Simulation summary

formula & case & method & remark & Zr 3d core-level shift from the average line within undefected orthorhombic-phase Hf0.5Zr0.5O2 [eV] & initial-state ΔE_B of Zr 3d relative to the mean line in orthorhombic Hf0.5Zr0.5O2 without the defect [eV] & total minus initial-state Zr 3d binding-energy shift, both referenced to the average inside orthorhombic Hf0.5Zr0.5O2 without the defect [eV] \\
\hline
(100)-oriented orthorhombic Hf0.5Zr0.5O2 on amorphous SiO2 & Zr atom (bonded to 7 O at 1.99 to 2.71 Å; 6.9 Å from the defect's centre; 1.3 Å into the orthorhombic Hf0.5Zr0.5O2 from the interface) at interstitial H (charge +1; 1.0 Å into the amorphous SiO2 from the interface) in a stack & PBEsol ΔSCF on HSE06 geometries & atoms' shifts narrowly missed their lab check; one small model of the interface; the alloy is an ordered stand-in & 0.28 & 0.13 & 0.15 \\